{"compound": "SiH3SiH(a) → SiH3(a) + SiH(a) on the (110) face of CsCl-prototype RuSi terminated by both Ru and Si", "method": "harmonic transition-state theory on r2SCAN+rVV10//rev-vdW-DF2", "remark": "the same calculation in rev-vdW-DF2 missed its lab check on barriers; a bond is so stretched that an adsorbate may be little more than its pieces", "decadic logarithm of the forward rate coefficient in s⁻¹ at 200 °C": 5.7, "decadic logarithm of the forward rate coefficient in s⁻¹ at 300 °C": 7.0, "decadic logarithm of the forward rate coefficient in s⁻¹ at 400 °C": 7.9}
{"compound": "reaction of Al(CH3CH(CH2)CH3)3I* with TaI4* to form Al(CH3CH(CH2)CH3)2I* and Ta(CH3CH(CH2)CH3)I4* on aluminum-terminated Al3Ta(110)", "method": "rev-vdW-DF2", "remark": "this method puts whole depositions too far uphill", "reaction energy E_rxn, non-interacting separate adsorbates [eV]": 0.69}
{"compound": "GaAs", "system": "Ga-site Ag (Ag_Ga), q = -2", "method": "HSE06 (partly with r2SCAN force constants) + T-matrix", "remark": "not checked against measurements; the defect's scattering is probably a little low; a weak resonance can come from the cell's size", "resonant frequency of phonon–defect scattering [THz]": 1.6}
{"compound": "ordered InAs0.25P0.75", "space_group": "#215", "system": "H interstitial (H_i), ordered alloy", "method": "DD-RSH-CAM", "remark": "a charge may not be stable; a lower state may be missing; a further charge may be stable; this method missed its lab check", "highest stable defect charge state [e]": 1, "lower end of the stable charge-state range [e]": -1}
{"compound": "amorphous InGaZnO4 of low density (4.75 g/cm³)", "system": "H atom (neighbours Ga at 1.54 Å (which has 3 O); nearest O at 2.62 and 2.85 Å) at an O vacancy holding one H (charge -1; as H on metal; the missing O was bonded to 1 In, 1 Ga and 1 Zn; nearest metals In at 1.7 Å, Zn at 1.8 Å, Ga at 2.3 Å, In at 3.7 Å and In at 4.2 Å)", "method": "HSE06 on r2SCAN geometries", "remark": "such values missed their lab check, which had only other elements; a learned potential made the glass; metals trap two of the electrons, and in HSE06 such forms are almost never as stable as charge +1", "²H NMR quadrupolar coupling parameter C_Q [MHz]": 0.079, "quadrupolar asymmetry parameter η_Q": 0.06}
{"compound": "amorphous HfO2 surface at a coverage of 6.7 OH per nm²", "system": "N atom (bonded to 2 C and Zr, and to Hf of the surface) of intact adsorbed Zr(NMe2)4, coverage = 0.84/nm2", "method": "PBEsol ΔSCF on r2SCAN+rVV10 geometries", "remark": "not checked against measurements; one small patch, and a learned potential made the glass; at best metastable, as a reacted form is lower; a bond of the surface opens", "N 1s CLS (reference: N coordinated to 2 C and 1 Zr in a free Zr(NMe2)4 molecule) [eV]": -0.08}
{"compound": "amorphous In-Ga-Zn-O (In:Ga:Zn = 2:1:2)", "system": "O atom (neighbours Ga at 1.83 Å (which has 4 O), Ga at 1.95 Å (5 O), In at 2.21 Å (6 O); 3.92 Å from the defect) at an O vacancy (charge 0; the missing O was bonded to 2 In, 1 Ga and 1 Zn; nearest metals Zn at 1.5 Å, In at 1.9 Å, Ga at 2.5 Å, In at 2.6 Å and Zn at 3.1 Å), 1 eV smearing, energy calibration from the experimental ZnO peak position", "method": "LAK with a full core hole on r2SCAN geometries", "remark": "not checked against measurements; a learned potential made the glass", "O K-edge absorption intensity at the top of peak 1 of 2 (as a cross section) [Mb]": 1.22, "cross section at the 2nd of 2 maxima in the O K-edge NEXAFS [Mb]": 0.73}
{"compound": "α-cristobalite SiO2(101) with 4.9 single silanols per nm²", "system": "C atom (in C5H13OSi; bonded to H, O and 2 C) of the adsorbed product of the step O-SiMe2(NMe2)* + iPrOH → O-SiMe2(OiPr)* + HNMe2 (earlier: SiMe2(NMe2)2 binds at O-H and loses NMe2 as HNMe2), coverage 0.61 per nm²", "method": "HSE06 ΔSCF on r2SCAN+rVV10 geometries", "remark": "not checked against measurements; the product may have lower forms", "core-level C 1s binding-energy shift (relative to C bonded to H, O and 2 C in gaseous iPrOH) [eV]": 0.37}
{"compound": "the asymmetric 32° grain boundary (-3 -2 3)/(-1 -3 8) in θ-CuAl2", "method": "PBEsol", "remark": "not checked against measurements; sensitive to the k-points", "grain boundary formation energy [J/m2]": 0.48}
{"compound": "surface reaction CH2CH(CH2)O* + O* ⟶ CH2CH(CH)O* + OH* on the Mo(111) slab", "method": "RPBE//rev-vdW-DF2", "remark": "not checked against measurements", "reaction energy E_rxn, non-interacting separate adsorbates [eV]": 0.49}
{"compound": "Pca2₁ Hf0.5Zr0.5O2 with 6.25% Y on cation sites, compensated by vacancies on 1.56% of O sites", "system": "(111) film under -1% biaxial strain, one quasirandom Hf15Zr15Y2O63 supercell, lowest of the unconstrained polarization-reversal paths found, 32 f.u. reversed", "method": "r2SCAN", "remark": "not checked against measurements; its saddle is one of uniform reversal", "switching barrier E_b [meV per formula unit]": 43.1}
{"compound": "formation of Ir* and F* from IrF* on the Ir(211) surface with H preadsorbed at an areal density of 5.5 nm⁻²", "system": "A = 1.09 nm²", "method": "harmonic transition-state theory on r2SCAN+rVV10//rev-vdW-DF2", "remark": "the same calculation in rev-vdW-DF2 missed its lab check on clean surfaces' barriers", "decadic logarithm of the forward rate coefficient in s⁻¹ at 200 °C": 1.4, "decadic logarithm of the forward rate coefficient in s⁻¹ at 300 °C": 3.3, "decadic logarithm of the forward rate coefficient in s⁻¹ at 400 °C": 4.6, "log10(k_rev/s⁻¹) at 300 °C, per site at unit coverages": 10.9}
{"compound": "amorphous In-Ga-Zn-O (In:Ga:Zn = 2:1:1)", "system": "Ga atom (with a share of the trapped electrons; neighbours O at 1.89, 1.90 and 1.96 Å; nearest metal In at 2.87 Å; 1.43 Å from the defect) at an O vacancy (charge 0; the missing O was bonded to 1 In, 1 Ga and 1 Zn; nearest metals Ga at 1.4 Å, In at 1.8 Å, Zn at 2.0 Å, In at 3.6 Å and In at 3.8 Å)", "method": "HSE06 ΔSCF on r2SCAN geometries", "remark": "not checked against measurements; a learned potential made the glass", "gallium 2p core-level binding energy minus its mean value in the film without defects [eV]": -0.55}
{"compound": "wurtzite CdSe", "system": "Se-site Si (Si_Se)", "method": "r2SCAN+rVV10", "Bader charge of the Si atom in charge state +4 [e]": 0.86, "Bader charge of the Si atom in charge state +3 [e]": 0.75, "Bader charge of the Si atom in charge state +2 [e]": 0.63, "Bader charge of the Si atom in charge state -1 [e]": -0.27}
{"compound": "gaseous FeCl(CO)⁻", "system": "anion of: carbonylchloroiron", "method": "ωB97M-V//ωB97X-D3(BJ)", "remark": "spin-contaminated", "multiplicity of the most stable spin state": 3}
{"compound": "AlN", "system": "Al-site Pt (Pt_Al), defect charge -3, Pt in a relaxed off-site position, scattering by free carriers excluded, 1e20 defects per cm³, mean over crystal directions", "method": "HSE06 (partly with r2SCAN force constants) + T-matrix and Boltzmann transport", "remark": "the same calculation in r2SCAN missed its lab check on dopants that give free carriers; the defect's scattering is probably a little low", "lattice thermal conductivity reduction at room temperature [%]": 77, "defect contribution to the thermal resistivity at room temperature [m K/kW]": 9.9}
{"compound": "a-InGaO (In:Ga = 1:2)", "system": "O atom (bonded to 3 In and 1 Ga; 3.63 Å from the defect) at interstitial H (charge +1; as a hydroxyl; nearest metals Ga at 2.4 Å, Ga at 2.5 Å, In at 2.6 Å, In at 2.9 Å and In at 3.1 Å)", "method": "r2SCAN", "remark": "such values missed their lab check; a learned potential made the glass", "¹⁷O NMR quadrupolar coupling parameter C_Q [MHz]": 2.74, "quadrupolar asymmetry parameter η_Q": 0.65}
{"compound": "dissociative electron ionisation of an isolated GaCl2(OH) molecule into GaCl2⁺, neutral OH and 2 outgoing electrons", "method": "CCSD(T)//ωB97X-D3(BJ)", "remark": "not checked against measurements", "0 K thermochemical threshold energy [eV]": 12.47}
{"compound": "(0001)-oriented wurtzite Al0.67Sc0.33N between shorted (111)-oriented copper electrodes", "system": "8 cation monolayers, chemically ordered with zigzag rows of the minor cation, single-domain state, abrupt contacts to fcc Cu strained onto the film", "method": "LDA on r2SCAN+rVV10 geometries", "remark": "not checked against measurements", "out-of-plane electric field in the film (negative when opposite to the polarization) [MV/cm]": -1.7}
{"compound": "a-InZnO (In:Zn = 1:1)", "system": "O atom (neighbours Zn at 1.93 Å (which has 5 O), Zn at 1.94 Å (4 O), In at 2.17 Å (5 O), In at 2.30 Å (4 O); 3.43 Å from the defect) at an O vacancy (charge +1; the missing O was bonded to 2 In and 1 Zn; nearest metals In at 2.0 Å, Zn at 2.1 Å, In at 2.3 Å, In at 3.1 Å and Zn at 3.8 Å)", "method": "HSE06 on r2SCAN geometries", "remark": "not checked against measurements; a learned potential made the glass; it may ionize in a larger cell; this form is never the stable one in HSE06", "¹⁷O Fermi contact term [MHz]": -54.0, "principal ¹⁷O hyperfine coupling constant of smallest magnitude [MHz]": -45.6, "¹⁷O HFC tensor principal value of intermediate magnitude [MHz]": -45.7, "largest-magnitude ¹⁷O A-tensor principal component [MHz]": -70.8}
{"compound": "anatase TiO2 with 1 Ga for Ti and 1 V for Ti in 8 formula units", "system": "lowest arrangement found, stress-free, space group P-42m, the ideal anatase cell's axes a ≤ b", "method": "LDA", "remark": "the same calculation in PBEsol on the r2SCAN+rVV10 structure missed its lab check", "ε_∞ along a": 6.89, "b-axis optical permittivity": 6.89, "optical-frequency dielectric constant for E ∥ c": 6.49}
{"compound": "BHCl(ads) → BCl(ads) + H(ads) on the Rh(111) surface", "method": "optB88-vdW//rev-vdW-DF2", "remark": "the same calculation in rev-vdW-DF2 missed its lab check; the saddle is mainly another motion than the bond's breaking", "activation energy from the adsorbed reactant [eV]": 0.05}
{"compound": "Mg3Co2Ga7", "space_group": "#15", "system": "r2SCAN-relaxed structure, a < c < b", "method": "HSE06 + Boltzmann transport with a constant mean free path", "remark": "the same calculation in r2SCAN missed its lab check; so anisotropic that a polycrystal's value can lie far from the mean", "apparent carrier conc. n_Hall at 295 K (from magnitude of avg. R_H) [×10²² cm⁻³]": 2.14, "μ_H/λ at 295 K (mean free path λ in nm) [cm²/(V s)]": 1.41}
{"compound": "the gas-phase dissociative electron attachment e⁻ + SiF3(OiPr) → SiF3 + OiPr⁻", "method": "B2GP-PLYP-D3(BJ)//ωB97X-D3(BJ)", "remark": "not checked against measurements", "0 K thermochemical threshold energy [eV]": 3.70}